Simulation summary

We ran r²SCAN, harmonic on Ca$_{12}$Al$_{14}$O$_{33}$ (C12A7) (I-4) and found that its highest zone-center phonon frequency with LO-TO splitting is 935 cm^-1.
We ran r²SCAN on B2 cesium iodide and found that its highest zone-center phonon frequency with LO-TO splitting is 86.0 cm^-1 and its ν$_{LO}$(Γ) is 86.0 cm^-1. Experiment gives it a zone-centre LO phonon of 85 cm⁻¹ (CsCl type, infrared reflectivity oscillator fit).
When CInTi$_{2}$ (P6$_{3}$/mmc) is calculated with PBE+D3 (remark: the same as without the splitting, since it is a metal in PBE+D3), the highest zone-center phonon frequency with LO-TO splitting is 650 cm^-1.
When scheelite strontium tungstate (I4$_{1}$/a) is calculated with PBE, the highest zone-center phonon frequency with LO-TO splitting is 899 cm^-1.
We ran LDA on K2NiF4-type strontium orthotitanate and found that its highest zone-center phonon frequency with LO-TO splitting is 754 cm^-1.
We ran PBE on Be (beryllium) (P6$_{3}$/mmc) (remark: the same as without the splitting, since it has no polar mode) and found that its highest zone-center phonon frequency with LO-TO splitting is 689 cm^-1.
When wolframite-type MgWO4 (P2/c) is calculated with PBE, the highest zone-center phonon frequency with LO-TO splitting is 885 cm^-1.
When zinc-blende BP (F-43m) is calculated with BLYP, the highest zone-center phonon frequency with LO-TO splitting is 778 cm^-1 and the ν$_{LO}$(Γ) is 778 cm^-1. Experimentally, BP (F-43m) has a zone-centre LO phonon of 828.9 cm⁻¹ (zincblende, 298 K, Raman scattering).
We ran r²SCAN+D3 on KNb$_{3}$O$_{8}$ (potassium triniobate) (Cmcm) and found that its highest zone-center phonon frequency with LO-TO splitting is 1007 cm^-1.
When AlB2-type MgB2 (P6/mmm) is calculated with vdW-DF-cx (remark: the same as without the splitting, since it is a metal in vdW-DF-cx), the highest zone-center phonon frequency with LO-TO splitting is 679 cm^-1.
When PtSe$_{2}$ (platinum diselenide) (P-3m1) is calculated with HSE06+D3 (remark: the same as without the splitting, since it is a metal in HSE06+D3), the highest zone-center phonon frequency with LO-TO splitting is 241 cm^-1.
When antifluorite magnesium silicide is calculated with HSE06, the highest zone-center phonon frequency with LO-TO splitting is 354 cm^-1 and the ν$_{LO}$(Γ) is 354 cm^-1. In experiments on it, the zone-centre LO phonon is 350 cm⁻¹ (300 K, free-carrier Drude term subtracted, dispersive Fourier reflection spectroscopy).